compound, symmetry, method, remark, result
tetragonal ditantalum boride (101) grown on cubic boron arsenide (110), -, r2SCAN+rVV10, this method failed a lab check: work of separation, interface separation energy 3.18 J/m2
TiV3Os3C2, "P6_3mc, No. 186", r2SCAN meta-GGA, -, heat of formation -0.38 eV atom⁻¹